When the bcc Mo Σ3(110) twist GB with B solute (interstitial, 1.19 solute atoms/nm²) is calculated with r2SCAN + Landauer transport (remark: this method missed its lab check on pure metals' clean boundaries; may not be converged), the solute-induced increase in specific grain boundary resistance is 0.023 fΩ m², the specific resistance is 0.783 fΩ m², the mean reflection coefficient for electrons is 47.5 % and the G/A (Landauer) is 0.6069 ×10¹⁵ S/m².

When Co at the Σ7 (111) twist grain boundary in fcc Cu (taking the place of copper atoms, 0.86 solute atoms per square nanometre) is calculated with PBEsol + Landauer transport (remark: the same calculation in r2SCAN missed its lab check on pure metals' clean boundaries; the solute hardly binds there; the solute's site lies off the boundary plane; the solute changed the boundary's structure; what a magnetic solute adds depends strongly on the functional; may not be converged), the solute-induced increase in specific grain boundary resistance is 0.075 fΩ m², the specific resistance is 0.181 fΩ m², the mean reflection coefficient for electrons is 16.8 % and the G/A (Landauer) is 0.9277 ×10¹⁵ S/m².